Calculated properties

reduced-density amorphous InGaZnO4 (ρ = 4.75 g cm⁻³), Ga atom (neighbours O at 1.79, 1.83 and 1.85 Å; nearest metal Ga at 2.90 Å; 1.86 Å from the defect) at an O vacancy (charge +1; the missing O was bonded to 2 Ga and 1 Zn; nearest metals Ga at 1.7 Å, Ga at 1.9 Å, Zn at 2.3 Å, Ga at 3.6 Å and In at 3.8 Å) / r²SCAN (remark: a learned potential made the glass; this form is never the stable one in HSE06) / s-orbital spin population in the atom's PAW sphere 0.034 electrons / p-projected spin density integrated over the atomic PAW sphere 0.054 electrons / on-site d spin population (PAW sphere) 0.014 electrons